Simulation summary

r²SCAN ΔSCF on r²SCAN+rVV10 geometries run on silanol-terminated SiO2 (α-cristobalite, (101) face) with 4.9 single ≡Si–OH sites per nm², C atom (bonded to 3 H and C; one of 6 alike) of intact adsorbed La(iPrCp)3, surface coverage 0.61 nm⁻² (remark: its lab check passed, but had no case like this) finished: C 1s BE (vs. E_vac of the adsorbate-free surface, one-point calibration to experiment) = 289.76 eV